First-principles data

[MS-PBEl] Sn2Pb2S3Se [Pmmm] (remark: doubtful: the cell and its end members may not have kept one structure): energy of mixing from Pb4S3Se and Sn4S3Se in the Pmmm structure = 11.40 meV/atom